| Formula | Space group | Case | experimental value | Theory | Result |
|---|---|---|---|---|---|
| InSiTe3 | P-31m | - | - | G₀W₀@r²SCAN, before the exciton | calculated fundamental gap from G0W0 without electron–hole interaction 1.07 eV |
| InSiS3 | P1 | - | - | DFT (r2SCAN) | formation enthalpy -0.71 eV/atom |
| Ta2MnFe3 | #194 | - | - | DFT (r2SCAN) | mean linear thermal expansion coefficient at 300 K within the full quasi-harmonic approximation (r2SCAN) 7.4 10⁻⁶/K; r²SCAN fraction of the positive part of CTE(300 K) compensated by modes with γi < 0 0.00 % |
| HoMgNi2As2 | P-3m1 | - | - | DFT (r2SCAN) | formation enthalpy -0.82 eV/atom |
| NiWO4 | P2/c | - | - | r²SCAN+U | density ρ 7.91 g/cm^3; decomposition energy ΔEd (compound minus competing phases) -62 meV per atom |
| wolframite-type magnesium tungstate | #13 | - | density 6.89 g/cm³ | DFT (r2SCAN) | density ρ 6.89 g/cm^3; decomposition energy ΔEd (compound minus competing phases) -99 meV per atom; cohesive energy of the solid 6.16 eV/atom |
| SiSeS | #14 | scheme: MBD-FI, parts: layers | - | HSE06+MBD-FI | E_exf (HSE06+MBD-FI) 9.0 meV/Å^2 |
| NiTaO4 | Cmmm | - | - | DFT (r2SCAN) | density ρ 7.88 g/cm^3; decomposition energy ΔEd (compound minus competing phases) 90 meV per atom; cohesive energy of the solid 6.15 eV/atom |